Calculated properties

Within PBEsol, an Al substitutional on Zn in Y$_{6}$RhZn (C2/m) (sublattice concentration 1/4) is found to have a ΔE$_{sub}$ of 0.07 eV.
Within HSEsol+SOC, a (100) film of SnTe$_{5}$ (approximately 11 Å thick) is found to have a theoretical E$_{gap}$ of 0.00 eV.
Bi substituting for Ge in Ni2GeO4 (I41/amd) (1 in 4) was studied in PBEsol, where its net spin magnetisation per cell equals 15 μB and its max. atomic spin moment m$_{s}$ equals 1.495 μB.
Within r²SCAN, a (110)-oriented Ge$_{4}$C surface (C2/m) (7.2 Å slab) is found to have a surface energy σ of 1.07 J m⁻².